Computed values

amorphous In-Ga-Zn oxide (In:Ga:Zn = 2:1:1), In atom (bonded to 6 O; 3.38 Å from the defect) at interstitial H (charge -1; as H on metal; nearest metals In at 1.8 Å, Zn at 1.9 Å, Zn at 1.9 Å, Zn at 2.3 Å and Ga at 3.2 Å) by HSE06 on r2SCAN geometries (remark: such values missed their lab check, which had only other elements; a learned potential made the glass; usually not the lowest form at this charge) → quadrupole coupling C_Q of ¹¹⁵In -111 MHz
amorphous InZnO_x (In/Zn = 1/1), In atom (bonded to 5 O; 2.96 Å from the defect) at interstitial H (charge -1; as H on metal; nearest metals Zn at 1.7 Å, In at 1.8 Å, Zn at 2.7 Å, Zn at 2.8 Å and Zn at 2.8 Å) by LAK on r2SCAN geometries (remark: such values missed their lab check, which had only other elements; a learned potential made the glass; usually not the lowest form at this charge) → quadrupole coupling C_Q of ¹¹⁵In -216 MHz
a-InGaZnO (In:Ga:Zn = 3:1:1), In atom (bonded to 5 O; 3.81 Å from the defect) at an O vacancy (charge 0; the missing O was bonded to 2 In and 1 Zn; nearest metals In at 2.0 Å, Zn at 2.1 Å, In at 2.6 Å, In at 2.7 Å and Ga at 3.4 Å) by LAK on r2SCAN geometries (remark: such values missed their lab check, which had only other elements; a learned potential made the glass; it may ionize in a larger cell; the sign means little, as η is near 1) → quadrupole coupling C_Q of ¹¹⁵In 230 MHz
a-InGaZnO (In:Ga:Zn = 2:2:1), In atom (with a share of the trapped electrons; neighbours O at 2.16, 2.17, 2.26 and 2.27 Å; nearest metal In at 2.79 Å; 3.98 Å from the defect) at interstitial H (charge -1; as a hydroxyl; nearest metals Zn at 2.4 Å, Zn at 2.5 Å, In at 2.8 Å, In at 2.9 Å and In at 2.9 Å) by r2SCAN (remark: such values missed their lab check, which had only other elements; a learned potential made the glass; metals trap two of the electrons, and in HSE06 such forms are almost never as stable as charge +1; includes a lasting rearrangement of the glass; the sign means little, as η is near 1) → quadrupole coupling C_Q of ¹¹⁵In -268 MHz, field-gradient asymmetry η 0.95
non-crystalline InGaZnO4 formed by cooling at 3 kelvin per picosecond, In atom (bonded to 6 O; 3.84 Å from the defect) at an O vacancy holding two H (charge 0; as two H on metals; the missing O was bonded to 2 In and 1 Ga; nearest metals Ga at 1.9 Å, In at 2.0 Å, In at 2.5 Å, Zn at 3.1 Å and Ga at 3.4 Å) by HSE06 on r2SCAN geometries (remark: such values missed their lab check, which had only other elements; a learned potential made the glass) → quadrupole coupling C_Q of ¹¹⁵In 167 MHz
amorphous In-Zn oxide (In:Zn = 1:3), In atom (bonded to 5 O; to 6 O without the defect; 2.40 Å from the defect) at an O vacancy (charge 0; the missing O was bonded to 2 In and 2 Zn; nearest metals Zn at 1.5 Å, In at 1.9 Å, In at 2.4 Å, Zn at 2.6 Å and Zn at 3.0 Å) by LAK on r2SCAN geometries (remark: such values missed their lab check, which had only other elements; a learned potential made the glass; it may ionize in a larger cell; includes a lasting rearrangement of the glass) → quadrupole coupling C_Q of ¹¹⁵In -141 MHz
amorphous In-Ga-Zn oxide (In:Ga:Zn = 1:3:2), In atom (bonded to 6 O; 2.90 Å from the defect) at interstitial H (charge -1; as a hydroxyl; nearest metals Ga at 2.4 Å, Zn at 2.6 Å, In at 2.9 Å, Zn at 3.0 Å and Zn at 3.0 Å) by HSE06 on r2SCAN geometries (remark: such values missed their lab check, which had only other elements; a learned potential made the glass; metals trap two of the electrons, and in HSE06 such forms are almost never as stable as charge +1; includes a lasting rearrangement of the glass) → quadrupole coupling C_Q of ¹¹⁵In 342 MHz
amorphous InZnO_x (In/Zn = 5/1), In atom (bonded to 5 O at 2.05 to 2.26 Å), melt-quench model no. 2, without defects by HSE06 on r2SCAN geometries (remark: such values missed their lab check, which had only other elements; a learned potential made the glass) → quadrupole coupling C_Q of ¹¹⁵In -169 MHz
In2O3 in the amorphous phase, In atom (bonded to 6 O at 2.09 to 2.36 Å), melt-quench model no. 1, without defects by r2SCAN (remark: such values missed their lab check, which had only other elements; a learned potential made the glass; the sign means little, as η is near 1) → quadrupole coupling C_Q of ¹¹⁵In -159 MHz, field-gradient asymmetry η 0.94
a-InGaZnO (In:Ga:Zn = 5:1:3), In atom (bonded to 5 O; 3.27 Å from the defect) at interstitial H (charge -1; as H on metal; nearest metals Zn at 1.7 Å, In at 1.7 Å, Zn at 2.5 Å, In at 3.1 Å and In at 3.3 Å) by LAK on r2SCAN geometries (remark: such values missed their lab check, which had only other elements; a learned potential made the glass; usually not the lowest form at this charge) → quadrupole coupling C_Q of ¹¹⁵In 145 MHz
a-InGaZnO (In:Ga:Zn = 1:4:1), In atom (bonded to 5 O; 3.28 Å from the defect) at interstitial H (charge -1; as H on metal; nearest metals Ga at 1.6 Å, Ga at 1.7 Å, Ga at 2.9 Å, Ga at 3.1 Å and Ga at 3.2 Å) by HSE06 on r2SCAN geometries (remark: such values missed their lab check, which had only other elements; a learned potential made the glass; usually not the lowest form at this charge) → quadrupole coupling C_Q of ¹¹⁵In -237 MHz
amorphous In-Ga-Zn oxide (In:Ga:Zn = 5:1:6), In atom (with a share of the trapped electrons; neighbours O at 2.08, 2.12 and 2.17 Å; nearest metal Zn at 2.58 Å; 1.5 Å from the defect) at an O vacancy (charge 0; the missing O was bonded to 1 In and 3 Zn; nearest metals In at 1.5 Å, Zn at 1.8 Å, Zn at 1.9 Å, Zn at 2.6 Å and Zn at 3.0 Å) by HSE06 on r2SCAN geometries (remark: such values missed their lab check, which had only other elements; a learned potential made the glass) → quadrupole coupling C_Q of ¹¹⁵In -249 MHz, field-gradient asymmetry η 0.62
a-InGaZnO (In:Ga:Zn = 3:1:2), In atom (bonded to 5 O; 3.86 Å from the defect) at an O vacancy holding two H (charge +2; as one H on metal and a hydroxyl; the missing O was bonded to 2 In and 1 Ga; nearest metals In at 2.1 Å, In at 2.4 Å, Ga at 2.4 Å, Ga at 3.2 Å and Zn at 3.5 Å) by r2SCAN (remark: such values missed their lab check, which had only other elements; a learned potential made the glass) → quadrupole coupling C_Q of ¹¹⁵In 151 MHz, field-gradient asymmetry η 0.77
a-InGaZnO (In:Ga:Zn = 2:1:3), In atom (bonded to 5 O at 2.05 to 2.35 Å) (the higher in coupling of 2 such), melt-quench model no. 2, without defects by r2SCAN (remark: such values missed their lab check, which had only other elements; a learned potential made the glass) → quadrupole coupling C_Q of ¹¹⁵In 279 MHz, field-gradient asymmetry η 0.74
amorphous InGaO_x (In/Ga = 2/1), In atom (bonded to 6 O at 2.09 to 2.49 Å), melt-quench model no. 1, without defects by LAK on r2SCAN geometries (remark: such values missed their lab check, which had only other elements; a learned potential made the glass) → quadrupole coupling C_Q of ¹¹⁵In 223 MHz
a-InGaZnO (In:Ga:Zn = 4:1:1), In atom (neighbours O at 2.07, 2.09, 2.18 and 2.31 Å; H at 1.91 Å; nearest metal In at 3.33 Å; 1.91 Å from the defect) at interstitial H (charge -1; as H on metal; nearest metals In at 1.9 Å, In at 2.0 Å, Ga at 2.8 Å, In at 3.0 Å and In at 3.1 Å) by LAK on r2SCAN geometries (remark: such values missed their lab check, which had only other elements; a learned potential made the glass; usually not the lowest form at this charge) → quadrupole coupling C_Q of ¹¹⁵In 166 MHz, field-gradient asymmetry η 0.87